| compound | symmetry | case | method | ⟨d_NN⟩ [Å] | d_min(Sc–first shell) [Å] | longest Sc–neighbour distance in the first coordination sphere [Å] |
|---|---|---|---|---|---|---|
| O3-NaScO2 | R-3m | +2.25% shear strain between [0001] and [1-100] | DFT-r2SCAN | 2.192 | 2.131 | 2.140 |